[rVV10] ordered Sn0.5Ge0.5S0.5Se1.5 (space group P2_1/m, no. 11) (remark: doubtful: it relaxed to a cell whose proportions differ from the given one's by over 8%): K0 = 34 GPa
[HSE06] HfTa3V8 (space group P3m1, no. 156): K0 = 205 GPa